DFT results

Calculations on a F atom occupying an O lattice site neighboring a Na atom occupying a Sn lattice site in α-tin monoxide (P4/nmm, tetragonal) (charge 0, atom: Na with 1 F at 2.22 Å and 3 O at 2.27 to 2.35 Å, part of the defect) with HSE06 ΔSCF on r2SCAN geometries (remark: such values missed their lab check, which had only other elements) yield a Na 1s XPS chemical shift vs. Na on the Sn site (q = -1) of 0.39 eV.